Compound; Case; Method; Remark; Result
aminated monoclinic HfO2(001), with 3.8 bridging NH2 and 3.8 bridging OH per nm²; reaction MoO2Cl2 → MoO2Cl* + Cl*, 1.06 nm² cell, gas at 10 Pa; transition-state theory on HSE06-D3(BJ)//r2SCAN+rVV10; "r2SCAN+rVV10 missed its lab check on sticking probabilities; a lower path may exist; the slab has a lower form"; lg(k/s⁻¹) for the reaction starting from the adsorbed state, 250 °C 5.2
clean (100) surface of TiN; "MoCl5 adsorbed on a full inhibitor layer of benzoic acid (bound by PhCOOH → C7H5O2* + ½ H2; 5.6 per nm²), 1.78 nm² supercell"; r2SCAN+rVV10; "not checked against measurements; the adsorbed precursor is ionized, so this holds only at about one per cell"; ΔE_ads for the molecularly adsorbed state (negative = stable) -2.13 eV